[DFT-r2SCAN] Co24Al5 intermetallic (I-43m, no. 217): net spin moment = 1.42 μ_B/atom
[DFT-HSE06] cesium magnesium oxide Cs2MgO2 (Ibam, no. 72): theoretical bandgap energy = 3.50 eV